Computed values

compound  symmetry  method  K0 [GPa]
CaO3S  P2_1/m  r²SCAN  72
BaCu2P4  Fddd  r²SCAN  81
Al5CaY4  P4/mmm  r²SCAN  59
C4H14CuK2N6O8  P2_1/c  r²SCAN+rVV10  21
Au2CaY2  P4/mbm  r²SCAN  68
SrCaSe2  R-3m  r²SCAN+rVV10  50
Ni4P3Y  P4/mmm  r²SCAN  167
Sc3MgAl2  P4/mmm  r²SCAN  69